Relaxed structures from a DFT study of Al on Ga's site next to a vacancy of Zn in InGaZnO4 (P2/m)

They can include metastable forms and reference structures, such as a clean host or a free molecule. Learned potentials proposed many of the starting structures, and made any amorphous part.

A periodic cell (AlGa23In24O96Zn23, charge -2), relaxed in HSE06:
167
Lattice="-6.6269 -7.6318 8.5523 -6.6422 7.5823 -8.6074 -3.3892 -9.5682 -8.6349" pbc="T T T"
O -9.931 -1.854 -14.75
O -13.359 -5.812 -12.823
O -6.7 -5.787 -12.8
O -11.679 -2.934 -12.754
O -8.315 -2.947 -12.825
O -10.002 -5.794 -12.69
O -8.311 2.834 -12.663
In -10.002 -1.958 -11.863
In -11.678 -4.827 -11.739
In -8.357 -4.817 -11.714
In -6.695 -1.973 -11.699
In -8.351 0.891 -11.727
O -11.707 -6.744 -10.702
O -6.711 -3.884 -10.669
O -8.385 -1.032 -10.724
O -8.361 -6.724 -10.568
O -10.012 -3.857 -10.612
Zn -5.003 -6.785 -8.686
Zn -11.68 -6.734 -8.712
Ga -10.016 -3.87 -8.683
Zn -6.683 -3.874 -8.687
Zn -8.345 -1.018 -8.748
Ga -13.368 -9.61 -8.631
Ga -6.719 -9.598 -8.618
Ga -8.366 -6.732 -8.625
Ga -5.036 -1.016 -8.593
Ga -6.692 1.85 -8.601
O -13.394 -7.716 -8.43
O -6.764 -7.706 -8.411
O -8.417 -4.845 -8.43
O -10.053 -2 -8.424
O -6.732 3.725 -8.395
O -9.968 -7.651 -8.327
O -11.598 -4.794 -8.335
O -4.992 -4.803 -8.275
O -6.644 -1.928 -8.296
O -8.283 0.905 -8.302
O -8.392 -6.731 -6.457
O -11.69 -1.041 -6.467
O -13.335 -9.591 -6.432
O -6.771 -9.57 -6.409
O -15.026 -6.786 -6.354
O -11.585 -6.683 -6.363
O -10.035 -3.88 -6.44
O -3.406 -3.871 -6.428
O -13.238 -3.849 -6.378
O -5.053 -1.025 -6.432
O -6.705 1.824 -6.443
O -8.342 4.668 -6.391
Ga -14.992 -10.508 -6.306
O -9.953 -9.538 -6.341
O -6.616 -3.823 -6.332
O -8.267 -0.973 -6.317
O -9.909 1.878 -6.339
O -4.94 4.753 -6.269
Ga -8.34 -10.517 -6.154
Zn -4.976 -10.469 -6.244
Al -3.337 -7.631 -6.226
O -4.94 -6.687 -6.242
Ga -11.625 -4.806 -6.155
Zn -11.67 -10.54 -6.089
Zn -13.315 -7.673 -6.084
Ga -9.983 -7.662 -6.146
Zn -6.668 -7.649 -6.069
Zn -8.339 -4.8 -6.06
Ga -5.001 -4.815 -6.134
Zn -9.992 -1.949 -6.054
Ga -6.658 -1.943 -6.131
Ga -8.303 0.907 -6.134
Zn -3.338 -1.937 -6.026
Zn -4.998 0.919 -6.046
Zn -6.641 3.77 -6.047
O -8.369 -10.546 -4.204
O -9.994 -7.671 -4.201
O -3.368 -7.593 -4.243
O -11.642 -4.823 -4.21
O -5.018 -4.764 -4.181
O -13.299 -1.996 -4.228
O -6.662 -1.94 -4.185
O -8.302 0.915 -4.189
O -9.996 -13.409 -4.097
O -11.622 -10.547 -4.095
O -13.259 -7.669 -4.091
O -6.678 -7.634 -4.073
O -8.309 -4.787 -4.069
O -9.974 -1.924 -4.061
O -11.573 0.926 -4.09
O -4.977 0.941 -4.064
O -3.308 -1.9 -4.044
In -11.666 -12.462 -3.103
In -8.356 -12.447 -3.092
In -9.997 -9.588 -3.083
In -6.675 -9.574 -3.123
In -11.647 -6.724 -3.079
In -8.33 -6.711 -3.068
In -5.001 -6.7 -3.115
In -13.301 -3.868 -3.094
In -9.987 -3.849 -3.08
In -6.662 -3.841 -3.057
In -3.342 -3.825 -3.053
In -8.32 -0.985 -3.069
In -4.991 -0.974 -3.057
In -9.959 1.864 -3.066
In -6.643 1.879 -3.051
In -3.325 1.886 -3.051
In -11.656 -0.985 -3.023
In -1.66 -0.956 -2.99
O -11.705 -14.368 -2.112
O -6.707 -11.488 -2.101
O -8.352 -8.641 -2.087
O -10.004 -5.773 -2.078
O -3.37 -5.75 -2.073
O -11.656 -2.937 -2.082
O -5.019 -2.886 -2.051
O -6.669 -0.039 -2.065
O -8.359 -14.339 -1.971
O -10.001 -11.503 -1.962
O -11.649 -8.643 -1.978
O -5.001 -8.613 -2.002
O -13.309 -5.781 -1.988
O -6.657 -5.748 -1.956
O -8.314 -2.89 -1.95
O -1.69 -2.887 -1.926
O -9.943 -0.029 -1.943
O -3.355 -0.005 -1.931
Zn -6.676 -11.476 -0.114
Zn -8.327 -8.627 -0.099
Ga -5.02 -8.617 -0.065
Zn -9.985 -5.751 -0.088
Zn -3.343 -5.746 -0.091
Zn -11.662 -2.856 -0.096
Zn -4.986 -2.872 -0.058
Zn -6.643 -0.02 -0.074
Ga -8.385 -14.368 -0.038
Ga -10.011 -11.517 -0.016
Ga -6.671 -5.757 -0.013
Ga -8.329 -2.89 -0.001
Ga -1.699 -2.861 0.018
O -8.381 -12.467 0.186
O -10.051 -9.622 0.163
O -11.704 -6.763 0.154
O -5.062 -6.741 0.173
O -6.713 -3.872 0.186
O -8.34 -1.011 0.197
O -6.611 -9.537 0.264
O -8.272 -6.682 0.274
O -9.926 -3.817 0.289
O -3.295 -3.823 0.325
O -1.845 -1.058 0.292
O -4.954 -0.935 0.33
O -9.957 -15.132 0.437
O -11.47 -1.012 0.375
O -6.692 -5.773 2.134
O -8.25 -8.578 2.219
O -9.912 -5.718 2.22
O -8.339 -2.916 2.154
O -4.921 -2.839 2.278
Ga -8.297 -6.692 2.448
Ga -9.956 -3.826 2.437
Zn -8.318 -12.438 2.505
Ga -6.636 -9.551 2.459
Zn -4.984 -6.695 2.548
Ga -3.3 -3.814 2.471
Zn -6.635 -3.838 2.554
O -8.334 -6.686 4.367
In -6.634 -5.77 5.558
O -6.671 -7.649 6.455
